With rev-vdW-DF2, we obtain for cyclo[C(CH2CH3)CH2CH2CHCH] adsorbed on Al-terminated Ni2Al3(10-11) a nearest-neighbour C_ads–Al_surf distance of 2.03 Å and a longest C-C bond length in the adsorbate of 1.56 Å.